Computed values

Formula; System; Method; Remark; Result
a-InGaZnO4; "O atom (bonded to 2 In and 1 Zn; 3.77 Å from the defect) at interstitial H (charge +1; as a hydroxyl; nearest metals Zn at 2.2 Å, In at 2.5 Å, In at 2.6 Å, Ga at 2.6 Å and In at 2.7 Å)"; DFT-r2SCAN; "such values missed their lab check; a learned potential made the glass"; "¹⁷O QCC (C_Q) 3.37 MHz; asymmetry parameter of the nuclear quadrupole interaction 0.16"
amorphous mixed oxide of indium, gallium and zinc in the atomic proportions 2:1:1; "O atom (bonded to 3 In; 3.68 Å from the defect) at interstitial H (charge +1; as a hydroxyl; nearest metals Ga at 2.5 Å, In at 2.6 Å, In at 2.6 Å, Zn at 2.8 Å and In at 2.9 Å)"; DFT-r2SCAN; "such values missed their lab check; a learned potential made the glass; the sign means little, as η is near 1"; "¹⁷O QCC (C_Q) -1.90 MHz; asymmetry parameter of the nuclear quadrupole interaction 0.97"
amorphous mixed oxide of indium, gallium and zinc in the atomic proportions 10:1:1; "O atom (bonded to 3 In; 3.35 Å from the defect) at interstitial H (charge +1; as a hydroxyl; nearest metals In at 2.6 Å, In at 2.7 Å, In at 2.7 Å, Ga at 2.9 Å and In at 3.0 Å)"; LAK on r2SCAN geometries; "such values missed their lab check; a learned potential made the glass"; ¹⁷O QCC (C_Q) 5.40 MHz
amorphous mixed oxide of indium, gallium and zinc in the atomic proportions 1:3:2; "O atom (bonded to 1 In, 1 Ga and 1 Zn; 3.19 Å from the defect) at an O vacancy holding one H (charge +1; as H on metal; the missing O was bonded to 2 In, 1 Ga and 1 Zn; nearest metals In at 2.1 Å, In at 2.2 Å, Ga at 2.2 Å, Zn at 2.6 Å and Zn at 3.6 Å)"; LAK on r2SCAN geometries; "such values missed their lab check; a learned potential made the glass"; ¹⁷O QCC (C_Q) 4.47 MHz
amorphous mixed oxide of indium, gallium and zinc in the atomic proportions 2:2:1; O atom (bonded to 1 In, 2 Ga and 1 Zn at 1.98 to 2.29 Å), defect-free, melt-quenched sample 6; LAK on r2SCAN geometries; "such values missed their lab check; a learned potential made the glass"; ¹⁷O QCC (C_Q) -2.39 MHz
amorphous indium-gallium oxide (1:2 In:Ga); O atom (bonded to 3 Ga at 1.83 to 1.95 Å), defect-free, melt-quenched sample 2; DFT-r2SCAN; "such values missed their lab check; a learned potential made the glass"; "¹⁷O QCC (C_Q) 6.08 MHz; asymmetry parameter of the nuclear quadrupole interaction 0.28"
amorphous indium-zinc oxide (1:1 In:Zn); "O atom (bonded to 2 In and 1 Zn; 3.47 Å from the defect) at an O vacancy holding one H (charge -1; as H on metal; the missing O was bonded to 2 In and 1 Zn; nearest metals In at 1.9 Å, Zn at 2.1 Å, In at 2.2 Å, In at 3.2 Å and Zn at 3.6 Å)"; LAK on r2SCAN geometries; "such values missed their lab check; a learned potential made the glass; the structure isn't a minimum in HSE06; it may ionize in a larger cell; metals trap two of the electrons, and in HSE06 such forms are almost never as stable as charge +1"; ¹⁷O QCC (C_Q) -4.21 MHz
amorphous Ga-Zn oxide (Ga:Zn = 1:2); "O atom (bonded to 1 Ga and 3 Zn; 2.95 Å from the defect) at interstitial H (charge -1; as H on metal; nearest metals Zn at 1.6 Å, Zn at 1.7 Å, Zn at 2.9 Å, Ga at 3.0 Å and Zn at 3.2 Å)"; DFT-r2SCAN; "such values missed their lab check; a learned potential made the glass; usually not the lowest form at this charge"; "¹⁷O QCC (C_Q) -1.76 MHz; asymmetry parameter of the nuclear quadrupole interaction 0.77"
amorphous mixed oxide of indium, gallium and zinc in the atomic proportions 5:1:3; "O atom (bonded to 3 In and 1 Zn; 2.64 Å from the defect) at an O vacancy holding two H (charge +2; as one H on metal and a hydroxyl; the missing O was bonded to 3 In and 1 Ga; nearest metals Ga at 1.8 Å, In at 2.3 Å, In at 2.3 Å, In at 2.3 Å and In at 3.5 Å)"; DFT-r2SCAN; "such values missed their lab check; a learned potential made the glass"; "¹⁷O QCC (C_Q) 4.39 MHz; asymmetry parameter of the nuclear quadrupole interaction 0.05"
amorphous In-Ga-Zn oxide (In:Ga:Zn = 2:3:1); "O atom (bonded to 2 Ga and 1 Zn; 1.90 Å from the defect) at interstitial H (charge +1; as a hydroxyl; nearest metals Ga at 2.4 Å, Ga at 2.5 Å, Ga at 2.8 Å, Ga at 2.8 Å and In at 3.2 Å)"; HSE06 on r2SCAN geometries; "such values missed their lab check; a learned potential made the glass"; ¹⁷O QCC (C_Q) -3.97 MHz
amorphous gallium-zinc oxide (1:5 Ga:Zn); "O atom (bonded to 4 Zn; 3.54 Å from the defect) at interstitial H (charge -1; as H on metal; nearest metals Zn at 1.6 Å, Zn at 1.7 Å, Zn at 3.2 Å, Zn at 3.2 Å and Zn at 3.2 Å)"; LAK on r2SCAN geometries; "such values missed their lab check; a learned potential made the glass; usually not the lowest form at this charge; the sign means little, as η is near 1"; ¹⁷O QCC (C_Q) 2.18 MHz
a-Ga2O3; "O atom (bonded to 3 Ga; 2.58 Å from the defect) at interstitial H (charge -1; as H on metal; nearest metals Ga at 1.6 Å, Ga at 2.5 Å, Ga at 2.6 Å, Ga at 2.8 Å and Ga at 3.7 Å)"; HSE06 on r2SCAN geometries; "such values missed their lab check; a learned potential made the glass; usually not the lowest form at this charge; includes a lasting rearrangement of the glass"; ¹⁷O QCC (C_Q) 4.54 MHz
amorphous mixed oxide of indium, gallium and zinc in the atomic proportions 2:1:2; O atom (bonded to 4 In at 2.12 to 2.25 Å), defect-free, melt-quenched sample 1; LAK on r2SCAN geometries; "such values missed their lab check; a learned potential made the glass"; ¹⁷O QCC (C_Q) 1.12 MHz
amorphous mixed oxide of indium, gallium and zinc in the atomic proportions 1:3:6; "O atom (bonded to 1 Ga and 3 Zn; 3.24 Å from the defect) at interstitial H (charge -1; as a hydroxyl; nearest metals Zn at 2.4 Å, Zn at 2.4 Å, In at 2.6 Å, Zn at 2.7 Å and Zn at 2.7 Å)"; DFT-r2SCAN; "such values missed their lab check; a learned potential made the glass; metals trap two of the electrons, and in HSE06 such forms are almost never as stable as charge +1"; "¹⁷O QCC (C_Q) 2.31 MHz; asymmetry parameter of the nuclear quadrupole interaction 0.54"
amorphous In-Ga-Zn oxide (In:Ga:Zn = 3:1:2); O atom (bonded to 1 In and 3 Zn at 1.91 to 2.28 Å), defect-free, quenched sample 2; DFT-r2SCAN; "such values missed their lab check; a learned potential made the glass; the sign means little, as η is near 1"; "¹⁷O QCC (C_Q) -2.19 MHz; asymmetry parameter of the nuclear quadrupole interaction 0.97"
amorphous mixed oxide of indium, gallium and zinc in the atomic proportions 4:1:1; "O atom (bonded to 2 In and 1 Ga; to 2 In, 1 Ga and 1 Zn without the defect; 2.47 Å from the defect) at an O vacancy holding two H (charge +2; as one H on metal and a hydroxyl; the missing O was bonded to 3 In and 1 Ga; nearest metals In at 2.2 Å, In at 2.2 Å, In at 2.3 Å, Ga at 2.4 Å and In at 3.1 Å)"; LAK on r2SCAN geometries; "such values missed their lab check; a learned potential made the glass"; ¹⁷O QCC (C_Q) 4.51 MHz
amorphous indium-zinc oxide (2:1 In:Zn); "O atom (bonded to 2 In and 1 Zn; 2.77 Å from the defect) at an O vacancy holding one H (charge -1; as H on metal; the missing O was bonded to 3 In and 1 Zn; nearest metals In at 1.8 Å, In at 2.0 Å, Zn at 2.1 Å, In at 3.2 Å and In at 3.4 Å)"; HSE06 on r2SCAN geometries; "such values missed their lab check; a learned potential made the glass; it may ionize in a larger cell; metals trap two of the electrons, and in HSE06 such forms are almost never as stable as charge +1; includes a lasting rearrangement of the glass"; ¹⁷O QCC (C_Q) 5.23 MHz
amorphous indium-zinc oxide (1:3 In:Zn); O atom (bonded to 3 Zn at 1.88 to 1.96 Å), defect-free, melt-quenched sample 1; r2SCAN with semicore states; "such values missed their lab check; a learned potential made the glass; the sign means little, as η is near 1"; ¹⁷O QCC (C_Q) -3.75 MHz
amorphous In-Ga-Zn oxide (In:Ga:Zn = 1:1:4); "O atom (bonded to 2 In and 2 Zn; 3.37 Å from the defect) at an O vacancy holding two H (charge +2; as one H on metal and a hydroxyl; the missing O was bonded to 4 Zn; nearest metals Zn at 2.0 Å, Zn at 2.3 Å, Zn at 2.3 Å, Zn at 2.3 Å and Zn at 3.5 Å)"; DFT-r2SCAN; "such values missed their lab check; a learned potential made the glass"; "¹⁷O QCC (C_Q) -2.07 MHz; asymmetry parameter of the nuclear quadrupole interaction 0.79"
amorphous mixed oxide of indium, gallium and zinc in the atomic proportions 3:2:1; "O atom (bonded to 3 In and 1 Ga; 3.29 Å from the defect) at interstitial H (charge -1; as H on metal; nearest metals In at 1.9 Å, In at 1.9 Å, Zn at 2.7 Å, In at 3.2 Å and In at 3.3 Å)"; HSE06 on r2SCAN geometries; "such values missed their lab check; a learned potential made the glass; usually not the lowest form at this charge"; ¹⁷O QCC (C_Q) -2.76 MHz
a-In2O3; "O atom (bonded to 3 In; to 4 In without the defect; 2.83 Å from the defect) at interstitial H (charge +1; as a hydroxyl; nearest metals In at 2.5 Å, In at 2.6 Å, In at 2.7 Å, In at 2.7 Å and In at 2.7 Å)"; DFT-r2SCAN; "such values missed their lab check; a learned potential made the glass"; "¹⁷O QCC (C_Q) 2.55 MHz; asymmetry parameter of the nuclear quadrupole interaction 0.54"
amorphous indium-gallium oxide (3:1 In:Ga); "O atom (bonded to 2 In and 1 Ga; 3.44 Å from the defect) (the higher in coupling of 2 such) at an O vacancy (charge 0; the missing O was bonded to 1 In and 2 Ga; nearest metals Ga at 2.0 Å, In at 2.0 Å, Ga at 2.7 Å, Ga at 3.2 Å and In at 3.5 Å)"; LAK on r2SCAN geometries; "such values missed their lab check; a learned potential made the glass"; ¹⁷O QCC (C_Q) 5.32 MHz
amorphous indium-zinc oxide (1:5 In:Zn); "O atom (neighbours Zn at 1.96 Å (which has 4 O), Zn at 1.98 Å (4 O), Zn at 2.13 Å (4 O), In at 2.17 Å (5 O); 2.84 Å from the defect) at an O vacancy (charge 0; the missing O was bonded to 4 Zn; nearest metals Zn at 1.7 Å, Zn at 1.9 Å, Zn at 2.1 Å, Zn at 2.8 Å and Zn at 2.9 Å)"; HSE06 on r2SCAN geometries; "such values missed their lab check; a learned potential made the glass; it may ionize in a larger cell; the sign means little, as η is near 1"; "¹⁷O QCC (C_Q) -4.46 MHz; asymmetry parameter of the nuclear quadrupole interaction 0.94"
amorphous In-Ga-Zn oxide (In:Ga:Zn = 5:1:6); "O atom (bonded to 2 In and 2 Zn; 3.63 Å from the defect) (the higher in coupling of 2 such) at an O vacancy (charge 0; the missing O was bonded to 2 In and 2 Zn; nearest metals Zn at 1.7 Å, In at 1.8 Å, In at 2.0 Å, Zn at 2.4 Å and Zn at 3.1 Å)"; DFT-r2SCAN; "such values missed their lab check; a learned potential made the glass"; "¹⁷O QCC (C_Q) 2.96 MHz; asymmetry parameter of the nuclear quadrupole interaction 0.62"
amorphous gallium-zinc oxide (2:1 Ga:Zn); "O atom (bonded to 4 Ga; 3.21 Å from the defect) at interstitial H (charge +1; as a hydroxyl; nearest metals Ga at 2.4 Å, Zn at 2.5 Å, Zn at 2.5 Å, Ga at 2.7 Å and Ga at 2.8 Å)"; HSE06 on r2SCAN geometries; "such values missed their lab check; a learned potential made the glass"; ¹⁷O QCC (C_Q) 3.54 MHz
amorphous In-Zn oxide (In:Zn = 1:2); "O atom (bonded to 3 Zn; 2.81 Å from the defect) at an O vacancy holding two H (charge 0; as two H on metals; the missing O was bonded to 4 In; nearest metals In at 2.3 Å, In at 2.6 Å, In at 2.6 Å, In at 2.8 Å and Zn at 3.0 Å)"; HSE06 on r2SCAN geometries; "such values missed their lab check; a learned potential made the glass"; ¹⁷O QCC (C_Q) 3.72 MHz
amorphous mixed oxide of indium, gallium and zinc in the atomic proportions 1:4:1; "O atom (bonded to 1 In and 2 Ga; 2.03 Å from the defect) at an O vacancy (charge +2; the missing O was bonded to 1 In and 2 Ga; nearest metals Ga at 1.7 Å, Ga at 2.1 Å, In at 2.8 Å, Zn at 3.0 Å and Ga at 3.4 Å)"; LAK on r2SCAN geometries; "such values missed their lab check; a learned potential made the glass"; ¹⁷O QCC (C_Q) 4.37 MHz
amorphous mixed oxide of indium, gallium and zinc in the atomic proportions 1:2:1; "O atom (bonded to 1 In and 2 Ga; 2.83 Å from the defect) at interstitial H (charge -1; as a hydroxyl; nearest metals Ga at 2.4 Å, In at 2.5 Å, Ga at 2.8 Å, Ga at 2.9 Å and In at 3.0 Å)"; DFT-r2SCAN; "such values missed their lab check; a learned potential made the glass; it may ionize in a larger cell; metals trap two of the electrons, and in HSE06 such forms are almost never as stable as charge +1; includes a lasting rearrangement of the glass"; "¹⁷O QCC (C_Q) 5.13 MHz; asymmetry parameter of the nuclear quadrupole interaction 0.15"